Calculated properties

Q: What does PBEsol give for Ca₃Zn₃B₂N₆ (I4mm, tetragonal) (remark: doubtful: it includes the strain energy of another functional's geometry)?
A: The alloy formation enthalpy from the P4/mmm parent compounds Ca₃BN₃ and Zn₃BN₃ is 41.70 meV per atom.